We ran DFT (r2SCAN) on Li4Ba3As4 (Immm) and found that its K/G is 1.45, its longitudinal sound velocity is 4.05 km s⁻¹, its S-wave velocity V_S is 2.43 km s⁻¹, its average sound velocity is 2.69 km s⁻¹, its Debye temperature is 276 K and its theoretical minimum κ_L is 0.59 W/(m K). We ran r²SCAN+rVV10 shifted to the HSE06 gap on C2H4O2N2 (P2_1/c) and found that its refractive index in the long-wavelength limit is 1.70, its high-frequency relative permittivity is 2.88, its index of refraction n for 589 nm light is 1.73, its double refraction at long wavelengths is 0.445, its birefringence value (Δn) at λ = 589 nm is 0.490 and its reciprocal dispersive power is 29. We ran hybrid DFT (HSE06) on Ba3SrNb2O9 (P63/mmc) and found that its calculated E_gap is 4.96 eV. We ran DFT (r2SCAN) on Sc2MgRh4In (P4/mmm) and found that its bulk elastic modulus is 152 GPa.